First-principles data

r²SCAN predicts that trigonal Sn$_{6}$NiBa$_{2}$ [P-3m1] has a Fermi-level DOS projected onto Ba 5d orbitals (per eV per Ba atom) of 0.22, a Fermi-level DOS projected onto Ni 3d orbitals (per eV per Ni atom) of 0.40, a Fermi-level DOS projected onto Sn 5s orbitals (per eV per Sn atom) of 0.057 and a Fermi-level DOS projected onto Sn 5p orbitals (per eV per Sn atom) of 0.35.
r²SCAN predicts that monoclinic Pt$_{4}$TaZr [C2/m] has a Fermi-level DOS projected onto Zr 4d orbitals (per eV per Zr atom) of 0.31, a Fermi-level DOS projected onto Ta 5d orbitals (per eV per Ta atom) of 0.39 and a Fermi-level DOS projected onto Pt 5d orbitals (per eV per Pt atom) of 0.10.
r²SCAN predicts that Ag7Se2S2 [Cm] has a Fermi-level DOS projected onto Ag 4d orbitals (per eV per Ag atom) of 0.18, a Fermi-level DOS projected onto Se 4p orbitals (per eV per Se atom) of 0.72 and a Fermi-level DOS projected onto S 3p orbitals (per eV per S atom) of 0.66.
r²SCAN gives rhombohedral AuPd$_{8}$Ba$_{3}$ [R3m] a Fermi-level DOS projected onto Ba 5d orbitals (per eV per Ba atom) of 0.24, a Fermi-level DOS projected onto Pd 4d orbitals (per eV per Pd atom) of 0.69 and a Fermi-level DOS projected onto Au 5d orbitals (per eV per Au atom) of 0.065.
r²SCAN gives Zr4In2N [I41/amd] a Fermi-level DOS projected onto Zr 4d orbitals (per eV per Zr atom) of 0.62, a Fermi-level DOS projected onto In 5s orbitals (per eV per In atom) of 0.008, a Fermi-level DOS projected onto In 5p orbitals (per eV per In atom) of 0.12 and a Fermi-level DOS projected onto N 2p orbitals (per eV per N atom) of 0.038.
r²SCAN predicts that tetragonal Ga$_{2}$AgSc$_{6}$ [P4$_{2}$/mnm] has a Fermi-level DOS projected onto Sc 3d orbitals (per eV per Sc atom) of 0.99, a Fermi-level DOS projected onto Ag 4d orbitals (per eV per Ag atom) of 0.066, a Fermi-level DOS projected onto Ga 4s orbitals (per eV per Ga atom) of 0.015 and a Fermi-level DOS projected onto Ga 4p orbitals (per eV per Ga atom) of 0.22.
r²SCAN gives Ca3AgSn3 [C2/m] a Fermi-level DOS projected onto Ca 3d orbitals (per eV per Ca atom) of 0.19, a Fermi-level DOS projected onto Ag 4d orbitals (per eV per Ag atom) of 0.054, a Fermi-level DOS projected onto Sn 5s orbitals (per eV per Sn atom) of 0.011 and a Fermi-level DOS projected onto Sn 5p orbitals (per eV per Sn atom) of 0.31.
r²SCAN predicts that orthorhombic Au$_{14}$AgCu [Amm2] has a Fermi-level DOS projected onto Cu 3d orbitals (per eV per Cu atom) of 0.080, a Fermi-level DOS projected onto Ag 4d orbitals (per eV per Ag atom) of 0.035 and a Fermi-level DOS projected onto Au 5d orbitals (per eV per Au atom) of 0.067.
r²SCAN gives MgNiB4 [Pbam] a Fermi-level DOS projected onto Ni 3d orbitals (per eV per Ni atom) of 0.72 and a Fermi-level DOS projected onto B 2p orbitals (per eV per B atom) of 0.24.
r²SCAN predicts that tetragonal GaPt$_{4}$Sr$_{2}$Ge$_{3}$ [P-4m2] has a Fermi-level DOS projected onto Sr 4d orbitals (per eV per Sr atom) of 0.47, a Fermi-level DOS projected onto Pt 5d orbitals (per eV per Pt atom) of 0.35, a Fermi-level DOS projected onto Ga 4s orbitals (per eV per Ga atom) of 0.041, a Fermi-level DOS projected onto Ga 4p orbitals (per eV per Ga atom) of 0.49, a Fermi-level DOS projected onto Ge 4s orbitals (per eV per Ge atom) of 0.059 and a Fermi-level DOS projected onto Ge 4p orbitals (per eV per Ge atom) of 0.49.
r²SCAN predicts that orthorhombic Au$_{3}$Pd$_{2}$Y [Imm2] has a Fermi-level DOS projected onto Y 4d orbitals (per eV per Y atom) of 0.22, a Fermi-level DOS projected onto Pd 4d orbitals (per eV per Pd atom) of 0.13 and a Fermi-level DOS projected onto Au 5d orbitals (per eV per Au atom) of 0.048.
r²SCAN predicts that hexagonal Ga$_{6}$Mg$_{2}$Y [P6/mmm] has a Fermi-level DOS projected onto Y 4d orbitals (per eV per Y atom) of 0.74, a Fermi-level DOS projected onto Ga 4s orbitals (per eV per Ga atom) of 0.059 and a Fermi-level DOS projected onto Ga 4p orbitals (per eV per Ga atom) of 0.27.
r²SCAN gives rhombohedral Sc$_{8}$CAs$_{3}$Se$_{3}$ [R-3m] a Fermi-level DOS projected onto Sc 3d orbitals (per eV per Sc atom) of 1.07, a Fermi-level DOS projected onto C 2p orbitals (per eV per C atom) of 0.025, a Fermi-level DOS projected onto As 4s orbitals (per eV per As atom) of 0.003, a Fermi-level DOS projected onto As 4p orbitals (per eV per As atom) of 0.076 and a Fermi-level DOS projected onto Se 4p orbitals (per eV per Se atom) of 0.069.
r²SCAN gives monoclinic In$_{5}$Au$_{2}$La$_{4}$ [P2/m] a Fermi-level DOS projected onto La 5d orbitals (per eV per La atom) of 1.02, a Fermi-level DOS projected onto La 4f orbitals (per eV per La atom) of 0.12, a Fermi-level DOS projected onto Au 5d orbitals (per eV per Au atom) of 0.059, a Fermi-level DOS projected onto In 5s orbitals (per eV per In atom) of 0.041 and a Fermi-level DOS projected onto In 5p orbitals (per eV per In atom) of 0.50.
r²SCAN gives hexagonal Sn$_{3}$PdNi$_{2}$La$_{3}$ [P-62m] a Fermi-level DOS projected onto La 5d orbitals (per eV per La atom) of 0.37, a Fermi-level DOS projected onto La 4f orbitals (per eV per La atom) of 0.031, a Fermi-level DOS projected onto Ni 3d orbitals (per eV per Ni atom) of 0.22, a Fermi-level DOS projected onto Pd 4d orbitals (per eV per Pd atom) of 0.11, a Fermi-level DOS projected onto Sn 5s orbitals (per eV per Sn atom) of 0.021 and a Fermi-level DOS projected onto Sn 5p orbitals (per eV per Sn atom) of 0.16.
r²SCAN predicts that monoclinic PdMg$_{11}$Y [C2/m] has a Fermi-level DOS projected onto Y 4d orbitals (per eV per Y atom) of 1.92 and a Fermi-level DOS projected onto Pd 4d orbitals (per eV per Pd atom) of 0.15.
r²SCAN gives monoclinic Zn$_{11}$PdBa [C2/m] a Fermi-level DOS projected onto Ba 5d orbitals (per eV per Ba atom) of 1.28, a Fermi-level DOS projected onto Pd 4d orbitals (per eV per Pd atom) of 0.27 and a Fermi-level DOS projected onto Zn 3d orbitals (per eV per Zn atom) of 0.008.
r²SCAN gives orthorhombic IrMgP [Pnma] a Fermi-level DOS projected onto Ir 5d orbitals (per eV per Ir atom) of 0.35 and a Fermi-level DOS projected onto P 3p orbitals (per eV per P atom) of 0.26.
r²SCAN predicts that ZrNb2C2 [Immm] has a Fermi-level DOS projected onto Zr 4d orbitals (per eV per Zr atom) of 0.29, a Fermi-level DOS projected onto Nb 4d orbitals (per eV per Nb atom) of 0.48 and a Fermi-level DOS projected onto C 2p orbitals (per eV per C atom) of 0.067.
r²SCAN gives monoclinic Al$_{2}$AuBa$_{2}$ [C2/c] a Fermi-level DOS projected onto Ba 5d orbitals (per eV per Ba atom) of 0.72, a Fermi-level DOS projected onto Au 5d orbitals (per eV per Au atom) of 0.071 and a Fermi-level DOS projected onto Al 3p orbitals (per eV per Al atom) of 0.53.
r²SCAN predicts that hexagonal AuNiSr$_{2}$As$_{2}$ [P-6m2] has a Fermi-level DOS projected onto Sr 4d orbitals (per eV per Sr atom) of 0.13, a Fermi-level DOS projected onto Ni 3d orbitals (per eV per Ni atom) of 1.27, a Fermi-level DOS projected onto Au 5d orbitals (per eV per Au atom) of 0.060, a Fermi-level DOS projected onto As 4s orbitals (per eV per As atom) of 0.012 and a Fermi-level DOS projected onto As 4p orbitals (per eV per As atom) of 0.31.
r²SCAN gives CaMg2Au4 [I4/mmm] a Fermi-level DOS projected onto Ca 3d orbitals (per eV per Ca atom) of 0.28 and a Fermi-level DOS projected onto Au 5d orbitals (per eV per Au atom) of 0.036.
r²SCAN predicts that tetragonal Pt$_{6}$La$_{2}$SiB [I4mm] has a Fermi-level DOS projected onto La 5d orbitals (per eV per La atom) of 0.56, a Fermi-level DOS projected onto La 4f orbitals (per eV per La atom) of 0.074, a Fermi-level DOS projected onto Pt 5d orbitals (per eV per Pt atom) of 0.24, a Fermi-level DOS projected onto Si 3p orbitals (per eV per Si atom) of 0.33 and a Fermi-level DOS projected onto B 2p orbitals (per eV per B atom) of 0.35.
r²SCAN predicts that YMg5Pt [Cmcm] has a Fermi-level DOS projected onto Y 4d orbitals (per eV per Y atom) of 0.96 and a Fermi-level DOS projected onto Pt 5d orbitals (per eV per Pt atom) of 0.15.
r²SCAN gives La2Pd4GaSn [P-3m1] a Fermi-level DOS projected onto Sn 5p orbitals (per eV per Sn atom) of 0.86.
r²SCAN+rVV10 gives monoclinic IrRuSb$_{6}$ [C2/m] a Fermi-level DOS projected onto Ru 4d orbitals (per eV per Ru atom) of 1.23, a Fermi-level DOS projected onto Ir 5d orbitals (per eV per Ir atom) of 0.29, a Fermi-level DOS projected onto Sb 5s orbitals (per eV per Sb atom) of 0.014 and a Fermi-level DOS projected onto Sb 5p orbitals (per eV per Sb atom) of 0.53.
r²SCAN predicts that tetragonal SnPdNiLaSb [P4/nmm] has a Fermi-level DOS projected onto Sb 5s orbitals (per eV per Sb atom) of 0.020 and a Fermi-level DOS projected onto Sb 5p orbitals (per eV per Sb atom) of 0.31.
r²SCAN+rVV10 predicts that tetragonal Tl$_{2}$GeTe$_{5}$ [P4/mbm] has a Fermi-level DOS projected onto Tl 6s orbitals (per eV per Tl atom) of 0.008, a Fermi-level DOS projected onto Tl 6p orbitals (per eV per Tl atom) of 0.008, a Fermi-level DOS projected onto Ge 4s orbitals (per eV per Ge atom) of 0.007, a Fermi-level DOS projected onto Ge 4p orbitals (per eV per Ge atom) of 0.003, a Fermi-level DOS projected onto Te 5s orbitals (per eV per Te atom) of 0.001 and a Fermi-level DOS projected onto Te 5p orbitals (per eV per Te atom) of 0.037.
r²SCAN gives cubic CuPdMgSi [F-43m] a Fermi-level DOS projected onto Pd 4d orbitals (per eV per Pd atom) of 0.18, a Fermi-level DOS projected onto Cu 3d orbitals (per eV per Cu atom) of 0.078 and a Fermi-level DOS projected onto Si 3p orbitals (per eV per Si atom) of 0.45.
r²SCAN+rVV10 predicts that monoclinic BiLa$_{4}$AsSe$_{2}$ [P2/m] has a Fermi-level DOS projected onto La 5d orbitals (per eV per La atom) of 0.62, a Fermi-level DOS projected onto La 4f orbitals (per eV per La atom) of 0.12, a Fermi-level DOS projected onto Bi 6s orbitals (per eV per Bi atom) of 0.001, a Fermi-level DOS projected onto Bi 6p orbitals (per eV per Bi atom) of 0.11, a Fermi-level DOS projected onto As 4s orbitals (per eV per As atom) of 0.002 and a Fermi-level DOS projected onto As 4p orbitals (per eV per As atom) of 0.071.
r²SCAN gives monoclinic Zn$_{2}$Au$_{3}$Pd$_{4}$ [C2/m] a Fermi-level DOS projected onto Pd 4d orbitals (per eV per Pd atom) of 0.22, a Fermi-level DOS projected onto Au 5d orbitals (per eV per Au atom) of 0.085 and a Fermi-level DOS projected onto Zn 3d orbitals (per eV per Zn atom) of 0.006.
r²SCAN predicts that monoclinic Pt$_{2}$Sc$_{6}$O [P2$_{1}$/c] has a Fermi-level DOS projected onto Sc 3d orbitals (per eV per Sc atom) of 0.35, a Fermi-level DOS projected onto Pt 5d orbitals (per eV per Pt atom) of 0.075 and a Fermi-level DOS projected onto O 2p orbitals (per eV per O atom) of 0.012.